rev-vdW-DF2 gives the surface reaction (CH₃)₂NNH₂(ads) → N(CH₃)₂(ads) + NH₂(ads) on PF₃-covered Mo(110) (3.6 PF₃ per nm²) (1.12 nm² cell) a N–N separation in the transition state of the bond undergoing scission of 1.91 Å, a TS imaginary mode frequency with a frozen slab (absolute value) of 497 cm-1, a net Bader charge of the adsorbate at the transition state of -0.12 e and a change in forward activation energy on including zero-point energy of -0.12 eV.